Computed values

Formula & Case & Theory & Remark & Mean S-Ni ICOHP (added S bonded to 3 Ni) [eV] & Mean S-Ni bond order ICOBI (added S bonded to 3 Ni) \\
\hline
Ni(111) + 19.2 S/nm² (adsorbed on the bare surface) & 0.62 nm² cell & r²SCAN+rVV10 & a rebuilt layer, which a real surface needn't reach; from a provisional projection; its electronic state is in doubt & -2.98 & 0.48 \\